Calculated properties

crystal	symmetry	system	method	remark	result
LiHoSe2	R-3m	-	HSE06	4f levels left out	computed band gap 2.32 eV
Na4Li2GeSbS2	Pm	-	vdW-DF3-opt2	-	energy of formation -0.80 eV/atom
Ca2LaBiTe2	P-3m1	-	HSE06	-	computed least direct gap 1.30 eV
K2MgS2	Ibam	(010) face	r2SCAN	-	surface energy 0.25 J/m2
Ca2BiMnTe4	Imma	-	r2SCAN	-	energy of formation -1.05 eV/atom
HfCu	P4/nmm	-	r2SCAN, Reuss's bound at 300 K	-	Reuss bulk modulus at 300 K by r2SCAN 130.5 GPa
MgCrCo2P2	P21/m	(100) surface	r2SCAN	-	surface energy 1.54 J/m2
Ag3As11	Cm	-	r2SCAN	-	volume 25.1 Å³/atom